Within r²SCAN+rVV10, Ga2 S3 (space group Imm2) is found to have an electrons' least distance to the next band, among the states near their edge of 0.05 eV, an electron mass in the lightest direction of 0.21 mₑ, an electron mass in the heaviest direction of 8.63 mₑ, a distance from the electrons' edge to the other spin's of 0.00 eV, an electrons' distance to the next band at their edge of 0.11 eV and a holes' least distance to the next band, among the states near their edge of 0.00 eV.